We ran LAK with a full core hole on r²SCAN geometries on an O atom (neighbours In at 2.12 Å (which has 6 O), In at 2.15 Å (4 O), In at 2.22 Å (6 O), In at 2.33 Å (5 O); 2.38 Å from the defect) at an O vacancy (charge 0; the missing O was bonded to 4 In; nearest metals In at 1.6 Å, In at 1.9 Å, In at 2.0 Å, In at 2.7 Å and In at 3.6 Å) in amorphous 4:1:1 indium-gallium-zinc oxide (remark: such values missed their lab check; a learned potential made the glass) and found that its shift in the O K-edge absorption threshold with respect to the same atom without the defect is -0.64 eV and its O K-edge XAS spectral centroid relative to that of the same atom in the absence of the defect is -0.35 eV.
We ran r²SCAN with a full core hole on an O atom (neighbours Zn at 1.84 Å (which has 4 O), Ga at 1.87 Å (4 O), In at 2.16 Å (6 O); 2.16 Å from the defect) at an O vacancy (charge +2; the missing O was bonded to 1 In, 1 Ga and 1 Zn; nearest metals In at 2.1 Å, Ga at 2.1 Å, Zn at 2.4 Å, In at 3.2 Å and Ga at 3.3 Å) in amorphous 3:1:1 indium-gallium-zinc oxide (remark: such values missed their lab check; a learned potential made the glass) and found that its shift in the O K-edge absorption threshold with respect to the same atom without the defect is -0.12 eV and its O K-edge XAS spectral centroid relative to that of the same atom in the absence of the defect is 0.15 eV.
When an O atom (neighbours Ga at 1.78 Å (which has 4 O), In at 1.98 Å (4 O); 3.89 Å from the defect) at an O vacancy (charge +2; the missing O was bonded to 3 In and 1 Zn; nearest metals In at 2.2 Å, In at 2.4 Å, In at 2.8 Å, In at 3.3 Å and Zn at 3.5 Å) in low-density amorphous InGaZnO4 (5.53 g/cm³) is calculated with LAK with a full core hole on r²SCAN geometries (remark: such values missed their lab check; a learned potential made the glass; includes a lasting rearrangement of the glass), the shift in the O K-edge absorption threshold with respect to the same atom without the defect is -1.31 eV and the O K-edge XAS spectral centroid relative to that of the same atom in the absence of the defect is -0.06 eV.
We ran LAK with a full core hole on r²SCAN geometries on an O atom (neighbours Ga at 1.80 Å (which has 4 O), Ga at 1.81 Å (4 O); 3.35 Å from the defect) at an O vacancy (charge 0; the missing O was bonded to 3 Ga; nearest metals Ga at 1.5 Å, Ga at 1.7 Å, Ga at 2.4 Å, Ga at 3.1 Å and Ga at 3.4 Å) in Ga-Zn-O in the amorphous phase (Ga:Zn at. ratio 5:1) (remark: such values missed their lab check; a learned potential made the glass) and found that its shift in the O K-edge absorption threshold with respect to the same atom without the defect is -0.70 eV and its O K-edge XAS spectral centroid relative to that of the same atom in the absence of the defect is -0.52 eV.